[r²SCAN] Si: silicon with 3 O and 1 H added, in charge state +1, structure 3db565: energy from the start = -0.42 eV
[PBEsol] HfO2: monoclinic HfO2 with 1 N and 1 O added, in charge state −1, structure 4303bb: energy from the start = -0.45 eV